Computed values

When a Pca2_1 HfO$_2$ (010) slab in vacuum (6 cation layers) (polar axis along c, 3 H$_2$O adsorbed on each surface per 26 Å² cell) is calculated with r2SCAN+rVV10 (remark: not checked against measurements), the polar displacement in the middle of the film as a fraction of the bulk value, along the bulk displacement direction is 107 %, the in-plane cation–anion polar displacement magnitude δ$_∥$ at the film center is 0.308 Å and the magnitude of the out-of-plane cation–anion polar displacement at the film center is 0.000 Å.
We ran HSE06 on Ca-substituted wurtzite Al$_{0.67}$Sc$_{0.33}$N, 12.5% on cation sites, with 4.17% of N sites vacant to compensate (no applied stress, one SQS realization with cell contents Al$_{26}$Sc$_{16}$Ca$_6$N$_{46}$) (remark: this method missed its lab check) and found that its calculated electronic band gap (counting any defect levels) is 2.78 eV.
We ran PBEsol on rescaled r2SCAN geometries on interstitial H in ZrN (Fm-3m) (under 1 bar of H2, if no compound forms) (remark: not checked against measurements) and found that its log10 of the equilibrium concentration of dissolved H in atoms per host atom at 100 °C is -22.6, its log10 of the equilibrium concentration of dissolved H in atoms per host atom at 400 °C is -14.2 and its log10 of the equilibrium concentration of dissolved H in atoms per host atom at 800 °C is -10.3.
When an O atom (bonded to 2 In, 1 Ga and 1 Zn; 3.51 Å from the defect) at interstitial H (charge -1; as H on metal; nearest metals In at 1.7 Å, Ga at 2.4 Å, In at 2.6 Å, In at 3.1 Å and In at 3.2 Å) in a-InGaZnO$_4$ is calculated with r2SCAN (remark: not checked against measurements; a learned potential made the glass; usually not the lowest form at this charge; without the cell's charged background, about 0.2 eV higher per unit of positive charge; with the core hole its sign may differ), the initial-state O 1s core-level shift (CLS) from the mean O binding energy in the defect-free film is 0.27 eV and the initial-state O 1s core-level binding energy shift relative to the same atom in the defect-free structure is -0.04 eV.
We ran r2SCAN on a threefold-coordinated Si atom (O_3≡Si•) near the interface of SiO$_2$ on Si(110) (model 2) (a-SiO$_2$ side of interface 1, d = 3.5 Å) (remark: one site in one model; shallow levels aren't counted) and found that its stable charge state q for E$_F$ = E$_V$ (Si) is 1 e and its q(E$_F$ = E$_C$), Si is 0.00 e.
When AlCl* dissociation to Al* and Cl* on Al-terminated Al$_3$Ta(110) is calculated with rev-vdW-DF2 (remark: this method missed its lab check; the saddle is mainly another motion than the bond's breaking), the forward activation barrier from the adsorbed reactant is 0.15 eV and the transition-state energy relative to the gas-phase reactant is -1.33 eV.
When the Frank partial bounding an intrinsic stacking fault in Ge (germanium) (Fd$\bar{3}$m) (Burgers vector b = 1/3⟨111⟩, dislocation line ∥ ⟨110⟩, stacking fault plane (111), most stable core found, periodic dipole array, core–core distance 16 Å) is calculated with r2SCAN (remark: not checked against measurements; the cell has little or no gap, so it may not be converged; a split core, whose energy depends on the cell), the E$_{core}$ (r$_c$ = b) is 0.617 eV/Å and the E$_{core}$ + E$_{el}$ + E$_{SF}$ per unit length of dislocation is 0.860 eV/Å.
When cyclo[CH2CHCHCH2CHCHCHCH] adsorbed on Cu(111) is calculated with optB88-vdW//rev-vdW-DF2 (remark: the same calculation in rev-vdW-DF2 missed its lab check), the adsorption energy, with more negative values meaning stronger binding is -0.77 eV and the ΔE$_f$ [CH$_4$(g)/H$_2$(g) reference] is 8.59 eV.